Simulation summary

α-cristobalite SiO2(101) surface with 4.9 single silanol groups per nm², O atom (in C4H12NO3Si; bonded to 2 O) of the adsorbed product of the step O-SiMe2(NMe2)* + O3 → O-SiMe2(NMeCH2-OOOH)* (earlier: SiMe2(NMe2)2 binds at O-H and loses NMe2 as HNMe2), coverage = 0.61/nm2 by PBEsol ΔSCF on r2SCAN+rVV10 geometries (remark: its lab check passed, but had no case like this; the product may have lower forms; less sure, as electrons probably drifted into a level that the hole pulls down) -> EB(O 1s) (adsorbate-free surface E_vac = 0, calibrated to one experimental line) 540.87 eV, binding energy offset of the oxygen 1s photoemission peak from the substrate's own peak 2.93 eV
clean m-HfO2(001), surface O atom (bonded to 2 Hf, and to Al of the adsorbate; 0.1 Å above the adsorbate-free surface's top heavy atom; O-Hf 1.98 to 2.45 Å, O-adsorbate Al 1.78 Å) beside reacted AlMe3 (split into C2H6Al (on Hf and O) and CH3 (on Hf)), coverage = 0.95/nm2 by PBEsol ΔSCF on r2SCAN+rVV10 geometries (remark: its lab check passed, but had no case like this; the surface is metastable, as it has a lower form; other products may be lower) -> EB(O 1s) (adsorbate-free surface E_vac = 0, calibrated to one experimental line) 535.77 eV, binding energy offset of the oxygen 1s photoemission peak from the substrate's own peak -0.41 eV